polar orthorhombic (Pca21) Hf0.5Zr0.5O2 with Sr on 3.12% of the cation sites and compensating vacancies on 1.56% of the O sites, clamped to the polar phase's (111) plane at -2% biaxial strain, in its own lowest orientation, one quasi-random Zr16Hf15SrO63 cell; LDA (remark: not checked against measurements); shortest edge of the pseudocubic cell: 4.970 Å; middle edge of the pseudocubic cell: 5.004 Å; longest edge of the pseudocubic cell: 5.163 Å